Simulation summary

1. HfZrO4 [Pc], Mg on Hf's site next to interstitial H, net spin 1 μB at charge -2 and 0 μB at charge -3: HSE06 (remark: one charge is never the lowest (negative U); the pair isn't bound at some charges) mass-weighted structural difference ΔQ = (Σ mi ΔR_i²)^½ between charge states -2 and -3 5.41 amu^½ Å, max. atomic displacement, -2/-3 0.79 Å